At the optB88-vdW level, trigonal YSc2N3 in No. 164 shows a DOS near E_F (about ±0.2 eV) of 0.018 states/eV per atom.
According to optB88-vdW, orthorhombic MnFeCo3Pd3 in No. 47 (under +3% shear between [100] and [001]) has a DOS near E_F (about ±0.2 eV) of 1.183 states/eV per atom, a degree of spin polarisation around E_F of -13.76 % and a largest atomic spin magnetic moment of 2.909 Bohr magnetons.
According to WC, orthorhombic sodium antimonide (Na3Sb) in No. 25 has a DOS near E_F (about ±0.2 eV) of 0.229 states/eV per atom.
At the DFT-PBEsol level, rhombohedral Li4CoAuIn2 in No. 160 (lattice parameters set to Li4CoCuIn2 values) shows a DOS near E_F (about ±0.2 eV) of 0.484 states/eV per atom.
At the DFT-PBE level, hexagonal Mg5In in No. 189 (under uniaxial strain of +1.5% in the [0001] direction) shows a DOS near E_F (about ±0.2 eV) of 0.470 states/eV per atom, a strain energy of 0.756 meV atom⁻¹ and an axial stress under uniaxial loading (tensile positive) of 0.545 GPa.
At the WC level, ZnMg in P4/mmm shows a DOS near E_F (about ±0.2 eV) of 0.320 states/eV per atom, an elastic tensor component C11 of 54.84 GPa, an elastic tensor component C12 of 44.18 GPa, an elastic tensor component C13 of 51.31 GPa, an elastic tensor component C33 of 53.05 GPa and an elastic tensor component C44 of 43.35 GPa.
According to PBE+D3(BJ), alpha-tin monoxide (biaxially strained by -2.4% in the (001) plane) has a DOS near E_F (about ±0.2 eV) of 0.068 states/eV per atom and an avg. in-plane stress (+ = tension) of -4.352 GPa.
According to DFT-PBE, Ni3Si in Pm-3m (+2.4% biaxial strain in the (111) plane) (remark: doubtful) has a DOS near E_F (about ±0.2 eV) of 0.477 states/eV per atom.
At the LAK level, ZrTi2Cd2Sn2 in Fmmm shows a DOS near E_F (about ±0.2 eV) of 0.680 states/eV per atom.
According to DFT-PBEsol, tetragonal SrFe2SnO6 in No. 123 (8 GPa) has a DOS near E_F (about ±0.2 eV) of 0.358 states/eV per atom, a degree of spin polarisation around E_F of 1.85 % and a largest atomic spin magnetic moment of 2.593 Bohr magnetons.
According to DFT-r2SCAN, rock-salt scandium monoselenide in No. 225 has a DOS near E_F (about ±0.2 eV) of 0.605 states/eV per atom and an avg. Fermi velocity v_F of 6.625 10⁵ m/s.
According to SCAN, B2 LuAu in Pm-3m (-3% biaxial strain in the (111) plane, other dimensions held) has a DOS near E_F (about ±0.2 eV) of 0.411 states/eV per atom, an avg. Fermi velocity v_F of 8.462 10⁵ m/s, a strain energy of 37.59 meV atom⁻¹ and an avg. in-plane stress (+ = tension) of -9.644 GPa.
At the DFT-PBE level, tetragonal Na3Ag2 in No. 123 (under +3% shear between [100] and [001]) shows a DOS near E_F (about ±0.2 eV) of 0.284 states/eV per atom.
According to PW91, fcc erbium has a DOS near E_F (about ±0.2 eV) of 14.54 states/eV per atom, a degree of spin polarisation around E_F of -90.14 % and a largest atomic spin magnetic moment of 2.562 Bohr magnetons. In the lab, Er (phase not stated) shows an ordered moment of 9 μB (for Er, 4.2 K, neutron diffraction).
At the DFT-r2SCAN level, cubic titanium carbide (2.5 GPa) shows a DOS near E_F (about ±0.2 eV) of 0.128 states/eV per atom and a T_m of 3315 K. As measured, TiC (fcc, Fm-3m) at ambient pressure has a melting point of 3160 °C, or 3433 K.
At the DFT-r2SCAN level, orthorhombic Pt4Co2Ge3 in No. 38 shows a DOS near E_F (about ±0.2 eV) of 0.336 states/eV per atom, a degree of spin polarisation around E_F of -50.59 % and a largest atomic spin magnetic moment of 1.387 Bohr magnetons.